First-principles data

- YAG (yttrium aluminum garnet), Sb dopant on an Y site: r2SCAN with HSE06 band edges (remark: a charge may not be stable) no-phonon line energy for electron trapping by the defect in charge state +1 3.82 eV, reorganisation energy λ for electron capture by a centre of charge +1 1.10 eV, average phonon energy for electron capture in charge state +1 72 meV, Huang–Rhys factor S (lower bound, electron capture, q = +1) 15.2, classical nonradiative multiphonon (NMP) barrier for electron capture in charge state +1 1.70 eV, luminescence band width at room temperature for capture of an electron by the defect with charge +1 0.70 eV